Calculated properties

LDA (VWN) gives Hf6VSb2 (P-62m, hexagonal) a density of states within about 0.2 eV of the Fermi level of 0.798 states/eV per atom.
PBEsol gives wolframite-type nickel molybdate (120° magnetic spiral) a mean distance to the nearest neighbour of 1.867 Å.
HSE06 predicts that Sc4As2Se3 (C2/m, monoclinic) has a theoretical smallest direct gap of 0.969 eV.
r2SCAN gives PdNiInSb (P4mm, tetragonal) a volume of 18.1 Å³ per atom.
PET-OMat-S+D3(BJ) (machine-learned potential) predicts that CsCuC2 (P42/mmc) has a formation energy of 0.33 eV per atom.
PBEsol predicts that Cs2RuF6 (P-3m1, trigonal) has a lattice constant a of 6.169 Å, a density of 4.816 g/cm³ and a mean distance to the nearest neighbour of 2.192 Å. Measurements on it find a = 6.23, c = 5 Å (hexagonal, X-ray powder diffraction).
MACE-MPA-0 (machine-learned potential) gives CuCr5Se8 (F-43m, cubic) (biaxial ε_∥ = -2.4%, (001) plane) an energy relative to the unstrained cell of 5.964 meV/atom and a mean in-plane stress, positive in tension of -1.934 GPa.
PBEsol predicts that Li4NCl (R-3m, rhombohedral) has a theoretical band gap of 1.70 eV.